Simulation summary

Crystal	System	Theory	Remark	Work function of the bare surface [eV]
bare Ta(110)	ordered monolayer of the sulfonic acid C12H26O3S (R-SO3H → RSO3* + ½ H2, R = dodecyl), 3.72 molecules per nm², 2 per cell	optB88-vdW on rev-vdW-DF2 geometries	not checked against measurements; noisy by about 0.05 eV	4.99
bare Ir(111)	ordered monolayer of the alkyne C10H18 (R-C≡CH → RCC* + ½ H2, R = octyl), 4.49 molecules per nm², 2 per cell	r2SCAN+rVV10 on rev-vdW-DF2 geometries	not checked against measurements	5.64